## Sr3Ca4Sn3N2 (Cmmm)
r²SCAN results
plasma energy: 1.93 eV
rms electron group velocity at E_F: 4.83 ×10⁵ m/s
ρλ: 66.6 ×10⁻¹⁶ Ω m²
lowest plasma frequency ω_p: 0.53 eV
largest intraband plasma frequency: 2.56 eV
ρλ product along the best axis: 38.6 ×10⁻¹⁶ Ω m²

## Na4Cu(P3O9)2·4H2O (P-1, triclinic)
r2SCAN+U results
average Bader volume per Na atom: 8.7 Å^3
average Bader volume per Cu atom: 9.1 Å^3
average Bader volume per H atom: 1.8 Å^3
average Bader volume per P atom: 2.9 Å^3
average Bader volume per O atom: 16.6 Å^3

## CaO3PdSr (C2/m, monoclinic)
r2SCAN shifted to the HSE06 gap results
calculated absorption edge offset above E_g: 1.20 eV
photon energy at which the direct absorption coefficient reaches 10 μm⁻¹: 3.46 eV
direct absorption coefficient at 589 nm: 0.00 per μm
photovoltaic efficiency limit of a 0.5 μm film from direct optical transitions: 2.4 %

## CCaF (C2/m, monoclinic)
r²SCAN results
calculated band gap E_g: 4.01 eV

## AgPu2Rb3S6 (C2/m, monoclinic)
r2SCAN+rVV10 results
formation energy per atom: -1.51 eV atom⁻¹

## HO5STm (P2_1/c, monoclinic)
r²SCAN results
splitting of the top two valence bands: 0.00 eV

## C9H7ClN2S2 (P2_1, monoclinic)
r2SCAN+rVV10 results
m_e* (DOS): 3.5 mₑ
conduction band effective density of states N_c at 300 K: 1.6e+20 per cm³
spacing of the two lowest CBs: 0.00 eV
m_h*: 9.5 mₑ
hole DOS effective mass: 9.9 mₑ
valence-band effective DOS at 300 K: 7.8e+20 per cm³

## Ga12Mg5Ni2 (Cmmm, orthorhombic)
r²SCAN results
ε_2^inter(3 eV): 19
ε_2^inter(5 eV): 4.9